Computed values

Task: estimate the r²SCAN result for (Mg, Ta)-codoped w-AlN with Mg on 33.3% and Ta on 16.7% of cation sites (stress-free, one quasi-random Al24Mg16Ta8N48 cell, uniform polarization reversal through the layered hexagonal structure) (remark: not checked against measurements).
Answer: switching barrier E<sub>b</sub> 26.1 meV per formula unit, energy of the switched state relative to the initial state, with the dopant sites unchanged -15.4 meV per formula unit and P<sub>sp</sub> (half the switching charge along c) 112.1 μC cm⁻²

Q: What does r²SCAN give for polar orthorhombic (Pca21) ZrO<sub>2</sub> ((111) film at -1% biaxial strain, uniform polarization reversal with oxygen crossing the cation planes, through Pbcm) (remark: not checked against measurements)?
A: The switching barrier E<sub>b</sub> is 136.7 meV per formula unit and the P<sub>sp</sub> (half the switching charge along c) is 66.4 μC cm⁻².

Q: What does GGA-PBEsol give for Pca21-phase HfO<sub>2</sub> with Mo on 6.25% and vacancies on 3.12% of the cation sites, the vacancies compensating the dopant charge (stress-free, one quasi-random Hf29Mo2O64 cell, uniform polarization reversal with the polar and spacer layers swapping roles) (remark: not checked against measurements; another path to the same state is lower)?
A: The switching barrier E<sub>b</sub> is 76.0 meV per formula unit.

Q: What does r2SCAN+rVV10 give for wurtzite Al<sub>0.75</sub>Sc<sub>0.25</sub>N with 8.33% Ga on the cation sublattice ((0001) film at +3% biaxial strain, one quasi-random Al32Sc12Ga4N48 cell, lowest unconstrained path found for polarization reversal in 48 formula units) (remark: not checked against measurements)?
A: The switching barrier E<sub>b</sub> is 56.5 meV per formula unit.